Simulation summary

Q: What does r2SCAN give for Ir₄Si₅ (No. 11) (wavelength: 633, thickness: 10)?
A: The least plasma energy over polarisations is 2.14 eV, the ratio of the second-greatest to the greatest of the three principal plasma energies is 0.53, the reflectance at 633 nm is 38 %, the plasmonic quality −ε1/ε2 at 633 nm is 0.00, the lightness L* is 70 and the redness a* is -2.

Task: estimate the r2SCAN result for Sc4TiN5 (I4/mmm).
Answer: least plasma energy over polarisations 2.38 eV, ratio of the second-greatest to the greatest of the three principal plasma energies 1, share of sunlight that a flat surface absorbs 64 %, transmittance of daylight through a film 200 nm thick 6 %, plasmonic quality −ε1/ε2 at 555 nm 0.00 and reflectance at 555 nm 28 %

Task: estimate the r2SCAN+rVV10 result for Ca₂YSe₃ (No. 164).
Answer: least plasma energy over polarisations 1.59 eV, ratio of the second-greatest to the greatest of the three principal plasma energies 1, share of sunlight that a flat surface absorbs 63 %, transmittance of daylight through a film 10 nm thick 93 %, plasmonic quality −ε1/ε2 at 633 nm 0.00 and reflectance at 633 nm 7 %

Q: What does r2SCAN give for ordered Hf₀.₈Zr₀.₂N (No. 87)?
A: The least plasma energy over polarisations is 7.62 eV, the ratio of the second-greatest to the greatest of the three principal plasma energies is 0.86, the share of sunlight that a flat surface absorbs is 9 %, the transmittance of daylight through a film 10 nm thick is 60 %, the plasmonic quality −ε1/ε2 at 633 nm is 8.96 and the reflectance at 633 nm is 95 %.

Task: estimate the r2SCAN+rVV10 result for Bi₃SeS₃ (No. 11).
Answer: least plasma energy over polarisations 0.76 eV, ratio of the second-greatest to the greatest of the three principal plasma energies 0.73, share of sunlight that a flat surface absorbs 50 %, transmittance of daylight through a film 10 nm thick 19 %, plasmonic quality −ε1/ε2 at 633 nm 0.00 and reflectance at 633 nm 44 %

Q: What does PBEsol give for Ti₂Si (No. 140) (wavelength: 633, thickness: 10)?
A: The least plasma energy over polarisations is 2.61 eV, the ratio of the second-greatest to the greatest of the three principal plasma energies is 0.66, the reflectance at 633 nm is 55 %, the plasmonic quality −ε1/ε2 at 633 nm is 0.00, the lightness L* is 78 and the redness a* is 3.

Task: estimate the PBEsol result for Ti₄Zn₂O (No. 12) (wavelength: 555, thickness: 200).
Answer: least plasma energy over polarisations 2.44 eV, ratio of the second-greatest to the greatest of the three principal plasma energies 0.61, reflectance at 555 nm 52 %, plasmonic quality −ε1/ε2 at 555 nm 0.01, lightness L* 77.2 and redness a* 2

Q: What does PBEsol give for Sc₂In₂Se (No. 166) (wavelength: 633, thickness: 10)?
A: The least plasma energy over polarisations is 3.55 eV, the ratio of the second-greatest to the greatest of the three principal plasma energies is 1, the reflectance at 633 nm is 57 %, the plasmonic quality −ε1/ε2 at 633 nm is 0.30, the lightness L* is 76 and the redness a* is 6.

Task: estimate the r2SCAN+rVV10 result for Y₂BiO₂ (No. 139).
Answer: least plasma energy over polarisations 0.29 eV, ratio of the second-greatest to the greatest of the three principal plasma energies 1, share of sunlight that a flat surface absorbs 45 %, transmittance of daylight through a film 10 nm thick 95 %, plasmonic quality −ε1/ε2 at 633 nm 0.00 and reflectance at 633 nm 65 %

Task: estimate the PBEsol result for Nb2Se (C2/m) (wavelength: 555, thickness: 200).
Answer: least plasma energy over polarisations 2.23 eV, ratio of the second-greatest to the greatest of the three principal plasma energies 0.86, reflectance at 555 nm 54 %, plasmonic quality −ε1/ε2 at 555 nm 0.00, lightness L* 78.5 and redness a* 0.00

Q: What does r2SCAN give for Sc₂ZrN₃ (No. 12)?
A: The least plasma energy over polarisations is 5.58 eV, the ratio of the second-greatest to the greatest of the three principal plasma energies is 1, the share of sunlight that a flat surface absorbs is 40 %, the transmittance of daylight through a film 10 nm thick is 94 %, the plasmonic quality −ε1/ε2 at 633 nm is 1.05 and the reflectance at 633 nm is 46 %.

Task: estimate the PBEsol result for YCo2Ge2 (I4/mmm) (wavelength: 633, thickness: 10).
Answer: least plasma energy over polarisations 3.17 eV, ratio of the second-greatest to the greatest of the three principal plasma energies 0.66, width of the clear window above the lowest plasmon 0.00 eV, reflectance at 633 nm 44 %, plasmonic quality −ε1/ε2 at 633 nm 0.00 and lightness L* 71